Calculated properties

Calculations on iron(110) on bcc tungsten(100), fit 4 with r2SCAN+rVV10 yield an ideal work of separation of 5.22 J/m², a shortest film–substrate distance of 2.50 Å and an interfacial contact potential of 0.692 eV.
Calculations on R-3m Ti5Al2C3(0001) on Fm-3m TaN(100), fit 2 with r2SCAN+rVV10 yield an ideal work of separation of 3.47 J/m², a shortest film–substrate distance of 2.14 Å and an interfacial contact potential of 1.59 eV.